DFT results

r²SCAN+rVV10 gives SbSeBr (F4̄3m, cubic) a total magnetic moment per atom of 0.0 μ_B/atom.
r²SCAN+rVV10 predicts that KI2O5F (Pc) has a total magnetic moment per atom of 0.0 μ_B/atom.
r²SCAN predicts that MgPd₆BBi (P4/nmm, tetragonal) has a total magnetic moment per atom of 0.0 μ_B/atom.
r²SCAN predicts that BiRbSbF₇ (P2₁, monoclinic) has a total magnetic moment per atom of 0.0 μ_B/atom.
PBE gives InKTe₂ (I4/mcm, tetragonal) a total magnetic moment per atom of 0.0 μ_B/atom.
PBE gives Sr2GaPb (Amm2) a total magnetic moment per atom of 0.0 μ_B/atom.
r²SCAN+rVV10 gives YBr3Cl6 (R-3) a total magnetic moment per atom of 0.0 μ_B/atom.
HSE06 gives Sc₂CaO₄ (Pnma, orthorhombic) a total magnetic moment per atom of 0.0 μ_B/atom.
r²SCAN+rVV10 gives ScSiTe3 (P-31m) a total magnetic moment per atom of 0.0 μ_B/atom.
r²SCAN predicts that Zn₃Mg₂Se₅ (I4̄m2, tetragonal) has a total magnetic moment per atom of 0.0 μ_B/atom.
r²SCAN+rVV10 gives V₁₀Ge₃Si₃ (Fmm2, orthorhombic) a total magnetic moment per atom of 0.0 μ_B/atom.
HSE06 predicts that Bi₃KO₄Cl₂ (Amm2, orthorhombic) has a total magnetic moment per atom of 0.0 μ_B/atom.
PBE gives CuPd₂Fe (I4/mmm, tetragonal) a total magnetic moment per atom of 1.0 μ_B/atom.
r²SCAN gives RuLa₂N₄ (I4/mmm, tetragonal) a total magnetic moment per atom of 0.0 μ_B/atom.
r²SCAN gives ZnCuCaP₂ (P3m1, trigonal) a total magnetic moment per atom of 0.0 μ_B/atom.
vdW-DF3-opt2 predicts that YSe2S (Cmcm) has a total magnetic moment per atom of 0.0 μ_B/atom.
r²SCAN+rVV10 predicts that RbBa2SbO (P4/mmm) has a total magnetic moment per atom of 0.0 μ_B/atom.
r²SCAN+rVV10 gives K₄GeSe₄ (Pnma, orthorhombic) a total magnetic moment per atom of 0.0 μ_B/atom.
r²SCAN+D4 predicts that YLiCl₄ (P4/nbm, tetragonal) has a total magnetic moment per atom of 0.0 μ_B/atom.
r²SCAN predicts that Ni₂CsS₂ (I4/mmm, tetragonal) (remark: the magnetic order is undecided) has a total magnetic moment per atom of 0.0 μ_B/atom.
r²SCAN+rVV10 predicts that Al₁₁Re₄ (P1̄, triclinic) has a total magnetic moment per atom of 0.0 μ_B/atom.
r²SCAN predicts that CoTh2N3 (Immm) has a total magnetic moment per atom of 0.0 μ_B/atom.
r²SCAN+rVV10 gives BiSnLi₂ (P4/mmm, tetragonal) a total magnetic moment per atom of 0.0 μ_B/atom.
r²SCAN predicts that NbAsSe (Immm, orthorhombic) has a total magnetic moment per atom of 0.0 μ_B/atom.